{"formula": "Nb3MoCo2", "sg": "Fmm2", "xc": "PBEsol", "formation energy [eV/atom]": -0.16}
{"formula": "Cd5S2Se2Te", "sg": "I-4m2", "xc": "PBEsol", "remark": "doubtful", "hole mass (harmonic mean over directions) [m_e]": 0.159}
{"formula": "Ge2Pd12Si3Zr", "sg": "P-6", "xc": "r²SCAN", "formation energy [eV/atom]": -0.63}
{"formula": "Al2Ga2GeO10Si", "sg": "P1", "xc": "PBE", "density [g/cm³]": 3.918, "mean distance to the nearest neighbour [Å]": 1.765, "lattice constant a [Å]": 5.752, "lattice constant b [Å]": 8.122, "lattice constant c [Å]": 8.242, "mean distance from Ge to its 4 nearest neighbours [Å]": 1.771}
{"formula": "zinc-blende AlAs", "sg": "F-43m", "case": "(110) surface, 10.0 Å film", "xc": "PBE+D3", "remark": "doubtful: it includes the strain energy of another functional's geometry", "surface energy [J/m2]": 0.91}
{"formula": "CdZn3S2Se2", "sg": "P3m1", "case": "(11-20) surface, 4.0 Å film", "xc": "PBE", "surface energy [J/m2]": 0.19}
{"formula": "ordered HgS0.5Se0.5", "sg": "P3m1", "xc": "PET-OMAD-S (machine-learned potential)", "volume [Å³/atom]": 27.0}
{"formula": "AlAs3Ga4P2", "sg": "R3m", "xc": "PBEsol", "calculated smallest direct gap [eV]": 0.874}
{"formula": "BiSb", "sg": "P2/c", "xc": "PET-MAD-S 1.6 (machine-learned potential)", "formation energy [eV/atom]": 0.00}
{"formula": "lithium aluminate", "sg": "P41212", "case": "Li-site Zn, 25% Zn doping", "xc": "PBE", "lattice constant a [Å]": 5.326, "lattice constant c [Å]": 6.446, "mean distance from the doped site to its 4 nearest neighbours [Å]": 2.183, "change in volume per atom [%]": 6.112}
{"formula": "(11-20)-oriented ordered Mg0.5Cd0.5Se surface", "sg": "P3m1", "case": "slab thickness = 4.3 Å", "xc": "PBEsol", "electron affinity [eV]": 3.59}
{"formula": "(100)-oriented Ge2NiPd surface", "sg": "Pmn21", "case": "slab thickness = 5.3 Å", "xc": "r²SCAN", "work function [eV]": 4.45}
{"formula": "Bi2O6PbSn", "sg": "R3", "case": "Bi-site Ge (site 2 of 2), 1/8 substitution", "xc": "WC", "calculated widest gap near the Fermi level [eV]": 2.099, "calculated gap between filled and empty levels [eV]": 0.000}
{"formula": "niobium", "sg": "Im-3m", "case": "substitutional Sn, 1/32 substitution", "xc": "PBEsol", "density of states within about 0.4 eV of the Fermi level [states/eV per atom]": 1.238}
{"formula": "2H-CuInO2", "sg": "P63/mmc", "case": "(11-20) surface, 5.0 Å film", "xc": "LDA", "remark": "doubtful: it includes the strain energy of another functional's geometry", "surface energy [J/m2]": 1.14}
{"formula": "(11-20)-oriented wurtzite boron nitride surface", "case": "slab thickness = 5.1 Å", "xc": "r²SCAN", "remark": "doubtful: it includes the strain energy of another functional's geometry", "surface energy [J/m2]": 2.29}
{"formula": "(110)-oriented cubic indium phosphide surface", "sg": "F-43m", "case": "slab thickness = 12.6 Å", "xc": "PBE0@PBE", "ionization energy [eV]": 5.92, "experiment": "ionisation energy 5.69 eV (zincblende, (110) face, 300 K, photoemission)"}
{"formula": "CuInO8W2", "sg": "C2/c", "xc": "PBE", "formation energy [eV/atom]": -1.83}
{"formula": "BST50", "sg": "P4mm", "case": "neutral vacant Ti site (5-fold site), 30-atom host supercell, chemical potentials taken from the elemental phases", "xc": "PBE", "formation energy [eV]": 14.18}
{"formula": "(100)-oriented GaIn2Sb3 surface", "sg": "I-4m2", "case": "slab thickness = 9.2 Å", "xc": "LDA", "calculated band gap [eV]": 0.40}
{"formula": "AgInSn", "sg": "Amm2", "xc": "r²SCAN", "remark": "doubtful: it includes the strain energy of another functional's geometry", "formation energy [eV/atom]": 0.06}
{"formula": "Al2SbAs", "sg": "P-4m2", "case": "neutral Sb vacancy, 32-atom cell, from the pure elements", "xc": "MACE-MPA-0 (machine-learned potential)", "formation energy [eV]": 2.51}
{"formula": "C2TiW", "sg": "R-3m", "case": "neutral vacant Ti site, 28-atom host supercell, chemical potentials taken from the elemental phases", "xc": "LDA", "remark": "doubtful: it includes the strain energy of another functional's geometry", "formation energy [eV]": 5.65}
{"formula": "ordered Ta0.5Nb0.5P", "sg": "Pmm2", "xc": "PBEsol", "formation energy [eV/atom]": -1.07}
{"formula": "PdNiGeSi", "sg": "Pmn21", "xc": "MACE-MPA-0 (machine-learned potential)", "lowest optical phonon at the zone centre (negative if imaginary) [cm⁻¹]": 89.30}
{"formula": "hexagonal InGaO3", "sg": "P63/mmc", "case": "(10-10) surface, 11.5 Å film", "xc": "PBEsol", "electron affinity [eV]": 4.98}
{"formula": "(001)-oriented Ge2IrNiPd2 surface", "sg": "P-4m2", "case": "slab thickness = 12.7 Å", "xc": "PBEsol", "mean distance to the nearest neighbour [Å]": 2.468, "distance between the film's outermost nuclei [Å]": 10.57, "shortest distance between two atoms [Å]": 2.416}
{"formula": "SiSn", "sg": "F-43m", "case": "(110) surface, 6.4 Å film, hydrogen-capped", "xc": "PBE", "ionization energy [eV]": 4.74}
{"formula": "Cd2MgS4Zn", "sg": "Pm", "case": "neutral native S interstitial, 32-atom supercell, -1.2% in-plane biaxial strain, (001)-oriented (hexagonal parent {10-10})", "xc": "r2SCAN0", "calculated widest gap near the Fermi level [eV]": 3.859, "calculated gap between filled and empty levels [eV]": 3.859}
{"formula": "Al3AsP2", "sg": "P3m1", "case": "neutral vacant Al site (next to 3 As and 1 P), 24 atoms per supercell", "xc": "r²SCAN", "mean outward shift of the defect site's first shell of neighbours [Å]": -0.056, "largest shift of a host atom [Å]": 0.059}
{"formula": "Ga2InN3", "sg": "P21/m", "xc": "PBEsol", "density [g/cm³]": 6.572, "mean distance to the nearest neighbour [Å]": 1.969, "lattice constant a [Å]": 5.630, "lattice constant b [Å]": 3.061, "lattice constant c [Å]": 8.695, "β of the conventional cell [°]": 92.27}
{"formula": "tungsten trioxide", "sg": "Pm-3m", "case": "W-site Ta, 25% Ta doping", "xc": "PBEsol", "lattice constant a [Å]": 3.823, "mean distance from the doped site to its 6 nearest neighbours [Å]": 1.953, "change in volume per atom [%]": 2.346}